| compound | symmetry | experiment | theory | bulk modulus [GPa] |
|---|---|---|---|---|
| Pt7Rh | P4/mmm | - | GFN1-xTB (tight binding) | 176 |
| Cu2SiO3 | Cmc21 | - | SevenNet-l3i5 (machine-learned potential) | 51 |
| HgZn4Se3Te2 | R3m | - | SevenNet-l3i5 (machine-learned potential) | 47 |
| Cd8S4Se3Te | Pm | - | Stillinger-Weber (force field) | 56 |
| Al4P2AsSb | Pmm2 | - | DFT-LDA | 75 |
| zinc-blende InP | F-43m | bulk modulus = 71.1 GPa (zincblende, 300 K, derived from measured elastic constants, ultrasonic wave velocity) | r2SCAN meta-GGA | 65 |
| Sc2InGaO6 | R3 | - | MACE-MPA-0 (machine-learned potential) | 167 |
| Ge5Si9 | R3m | - | DFT (PBEsol) | 85 |